Simulation summary

Crystal & Space group & Theory & Formation energy per atom [eV per atom] & measured \\
\hline
Na2CeCuCl8 & #2 & r2SCAN+rVV10 & -1.82 & - \\
K2NaAg2Cl7 & I4/mmm & r2SCAN+rVV10 & -1.39 & - \\
Fe3Ni2Ir4 & #12 & r2SCAN meta-GGA & -0.04 & - \\
Fe16SiC4 & #12 & r2SCAN meta-GGA & 0.05 & - \\
SrPt12B6 & R-3m & r2SCAN meta-GGA & -0.35 & - \\
NaLiCo2Cl6 & C2/c & r2SCAN+U+rVV10 & -1.42 & - \\
GeS & #51 & r2SCAN+rVV10 & -0.25 & GeS (Pnma): formation enthalpy -69 kJ/mol (298 K) \\
SmNiGe & #62 & r2SCAN meta-GGA & -0.78 & - \\
Zr6IrGa2 & #189 & r2SCAN meta-GGA & -0.58 & - \\
Y3InO & #1 & r2SCAN+rVV10 & -1.53 & - \\
Cs3Pu(PO4)2 & #12 & r2SCAN+U & -2.78 & - \\
CsNa2GdBr6 & #146 & r2SCAN+rVV10 & -1.96 & - \\